Computed values

| Formula | Space group | Functional | Result |
|---|---|---|---|
| orthorhombic Ta$_2$WRu$_3$ | No. 38 | r2SCAN | cell volume per atom 15 Å³ per atom |
| monoclinic Cu$_2$GeO$_2$ | No. 15 | HISS | calculated E$_g$ (direct) 3.448 eV; hole effective mass (harmonic mean over directions) 1.027 m_e |